Simulation summary

- α-cristobalite SiO2(101) with 4.9 single silanols per nm², band of the O-H stretch of OH bonded to Si (the higher in wavenumber of 2 such; one mode per cell) at the reacting site after the step O-HfCl3* + Me2NNH2 → O-HfCl2(NHNMe2)* + HCl (earlier: HfCl4 binds at O-H and loses Cl as HCl), 1.6 nm² cell: r2SCAN+rVV10 (remark: not checked against measurements; the product may have lower forms) infrared intensity (per cell, field normal to the surface) 41 km/mol